Simulation summary

## Cu3TeS3Cl (R3m), ε_biax = -1.6% in the (10-10) plane
PBE+D3(BJ) results
remark: doubtful
harmonic average of the effective mass of holes over crystal directions: 0.887 m_0

## Hf2GeO6 (P-3m1), in the unit cell of Hf2ZrO6
r²SCAN results
harmonic average of the effective mass of holes over crystal directions: 0.978 m_0

## lutetium tantalate (Immm)
PBEsol results
harmonic average of the effective mass of holes over crystal directions: 0.951 m_0
ΔE relative to the Cmmm configuration: -25.53 meV atom⁻¹

## K3Cl2Br (P-3m1)
PBEsol results
harmonic average of the effective mass of holes over crystal directions: 1.221 m_0

## Hf3SnS8 (I-42m)
PBEsol results
harmonic average of the effective mass of holes over crystal directions: 0.548 m_0

## ordered Sc0.6Ga0.4N (C2/m)
LDA results
harmonic average of the effective mass of holes over crystal directions: 0.429 m_0

## ZnHfO3 (R3c)
LDA+U results
remark: doubtful
harmonic average of the effective mass of holes over crystal directions: 1.714 m_0

## ordered Mg0.25Cd0.75Se (Amm2), +3% uniaxial deformation along [100]
revPBE results
harmonic average of the effective mass of holes over crystal directions: 0.272 m_0
elastic strain energy: 3.393 meV atom⁻¹
σ (uniaxial, tension positive): 1.227 GPa

## NaCuTiN2 (P-4m2)
PBE results
harmonic average of the effective mass of holes over crystal directions: 1.479 m_0

## calcium lanthanum sulfide (I-42d), ε_biax = +1% in the (001) plane
vdW-DF2 results
harmonic average of the effective mass of holes over crystal directions: 0.829 m_0

## B3AlIn2N6 (P31m)
r²SCAN results
harmonic average of the effective mass of holes over crystal directions: 0.659 m_0

## SnO2, sheet, +2% uniaxial strain in its plane, at right angles to a shortest lattice vector
PBE results
remark: doubtful
harmonic average of the effective mass of holes over crystal directions: 3.735 m_0